Task: estimate the r2SCAN shifted to the HSE06 gap + spin-orbit coupling result for TaTe4I [P-1].
Answer: refractive index na at 589 nm 2.30, refractive index at 589 nm in a direction 32° from the b axis 3.64 and RI at 589 nm (58° from the c axis) 4.82

Task: estimate the r2SCAN shifted to the HSE06 gap result for TlNaRbF3 [P21/m].
Answer: 589 nm refractive index along an indicatrix axis inclined at 15° to a 1.64, RI at 589 nm (32° from the c axis) 1.65 and refractive index n along [010] at λ = 589 nm 1.82